Computed values

| Formula | Space group | Method | Result |
|---|---|---|---|
| Ag2P2O7 | C2/c | r²SCAN | electron mass (at 23° from [101]) 1.9 m_e; electron mass (at 3° from [10−1]) 4.2 m_e; electron mass (along b) 12 m_e |
| SrCaTe2 | R-3m | r2SCAN+rVV10 | electron mass (in the ab plane) 0.36 m_e; electron mass (along c) 0.36 m_e |
| Ag2IrF6 | C2/m | r²SCAN | electron mass (at 9° from the normal to the bc plane) 2.7 m_e; electron mass (at 9° from c) 13 m_e; electron mass (along b) 22 m_e |
| Lu(SeO3)F | P21/c | r²SCAN | electron mass (at 10° from the normal to the bc plane) 1.0 m_e; electron mass (along b) 1.7 m_e; electron mass (at 10° from c) 3.6 m_e |
| NbLiRb2Se4 | Fddd | r2SCAN+rVV10 | electron mass (along a) 0.85 m_e; electron mass (along b) 1.8 m_e; electron mass (along c) 4.1 m_e |
| SnAgH2F8 | P-1 | r2SCAN+rVV10 | electron mass (at 2° from b) 45 m_e |
| Sr2ZnMnO2S2 | P3m1 | r²SCAN | electron mass (in the ab plane) 0.24 m_e; electron mass (along c) 0.83 m_e |
| ZrLiKO3 | Cmcm | r²SCAN | electron mass (along c) 0.49 m_e; electron mass (along a) 0.80 m_e |
| Cs3MoReO8 | R3m | r²SCAN | electron mass (in the ab plane) 22 m_e; electron mass (along c) 38 m_e |
| GaAg2AsSe4 | I-4 | r2SCAN+rVV10 | electron mass (in the ab plane) 0.69 m_e; electron mass (along c) 0.44 m_e |
| BiFr3F7 | Cm | r²SCAN | electron mass (at 12° from a) 1.2 m_e; electron mass (at 12° from the normal to the ab plane) 1.4 m_e; electron mass (along b) 1.6 m_e |
| ThCmO4 | I41/amd | r²SCAN | electron mass (in the ab plane) 5.9 m_e; electron mass (along c) 29 m_e |
| ordered Sn0.5Ge0.5Te | Pm | r2SCAN+rVV10 | electron mass (at 2° from the normal to the bc plane) 0.14 m_e; electron mass (along b) 0.18 m_e; electron mass (at 2° from c) 0.36 m_e |
| CrTl3F6 | P21/c | r2SCAN+U | electron mass (at 16° from the normal to the ab plane) 0.54 m_e; electron mass (at 16° from a) 0.63 m_e; electron mass (along b) 0.81 m_e |
| RbHgMnCl5 | C2/c | r2SCAN+U+rVV10 | electron mass (at 11° from c) 0.54 m_e; electron mass (along b) 0.88 m_e; electron mass (at 11° from the normal to the bc plane) 0.99 m_e |
| TaLaN3 | C2/m | r²SCAN | electron mass (at 20° from the normal to the bc plane) 0.53 m_e; electron mass (along b) 0.68 m_e; electron mass (at 20° from c) 0.78 m_e |